DFT results

According to r2SCAN, the Cu$_2$YbLiP$_2$ (10-10) surface (P-3m1) (3.4-Å-thick slab) has a mean distance to the nearest neighbour of 2.340 Å, a distance between the film's outermost nuclei of 2.215 Å and a shortest distance between two atoms of 2.225 Å.